Calculated properties

monoclinic NaSmCoWO6 (space group P21) by r2SCAN+U → volumetric mass density 7.24 g/cm3, energy above the convex hull of competing phases -9 meV atom⁻¹
tetragonal Ti5Si4 (space group P41212), dilute limit of Fe doping by DFT (r2SCAN) → solution energy of Fe 0.10 eV, iron solution energy E_sol at saturation 0.45 eV, change in crystal volume on incorporating a single iron impurity -5.9 Å^3
hexagonal copper germanide (Cu3Ge) (space group P63/mmc) by DFT (PBEsol) → incompressibility 149 GPa
orthorhombic Ni2Pd (space group Immm), (051) slab by DFT (r2SCAN) → work function φ 4.5 eV
hexagonal Ta2V3Ge (space group P63/mmc), (21-30) slab by DFT (r2SCAN) → surface energy 2.6 J/m2
cubic Mg16GeC7 (space group Fm-3m), start: HSE06 by GW (G0W0 from HSE06) → theoretical electronic band gap 0.9 eV
orthorhombic yttrium nickelate perovskite, (100) slab by DFT (r2SCAN) → surface energy 1.6 J/m2
hexagonal Hf4Al3 (space group P6/mmm), (10-10) slab by DFT (r2SCAN) → non-dissociative H2 adsorption energy with the r2SCAN functional -0.56 eV
orthorhombic HfVIr (space group Cmcm), (111) slab by DFT (r2SCAN) → surface energy 2.7 J/m2
monoclinic Y2Mo4O15 (space group P21/c) by an optimally tuned hybrid (PBE-based, with a spin-orbit correction) → theoretical lowest direct band gap minus fundamental band gap from the optimally tuned hybrid 0.06 eV
ZrCuZn5 (space group P4/mmm), (112) surface by RPBE (remark: on (112), C next to Zr, O to Zn and Zr) → dissociative adsorption barrier of gas-phase CO2 (RPBE) 0.074 eV, dissociation barrier of adsorbed CO2 (RPBE) 0.50 eV, RPBE transition-state energy for CO2 dissociation 0.07 eV, DFT-RPBE energy of side-by-side CO2 dissociation products -0.92 eV
monoclinic Ba2Y2O5 (space group C2/m) by DFT (r2SCAN) → volumetric mass density 5.66 g/cm3, energy above the convex hull of competing phases 56 meV atom⁻¹, cohesion energy 6.29 eV/atom
tetragonal iron(II) oxide (FeO) (space group I-4m2) by r2SCAN+U → E_form -1.4 eV/atom; vs experiment: FeO (Fm-3m): formation enthalpy -1.41 eV/atom
SrMgCu4 (space group F-43m), (110) surface by DFT (r2SCAN) → work function φ 3.2 eV
monoclinic Na2Zn(PO4)(OH) (space group P21/c), start: r²SCAN by GW (G0W0 from r2SCAN) → theoretical electronic band gap 7.2 eV
orthorhombic Y4Ru4O13F (space group Imm2) by DFT (r2SCAN) → E_form -2.5 eV/atom